First-principles data

* CaMgZn2Cd in I-4m2: HSE06 computed bandgap 0.00 eV
* HfS in I4_1md, tetragonal, (001) biaxial strain, ε = -3%: PBEsol V/N 16.0 Å³ per atom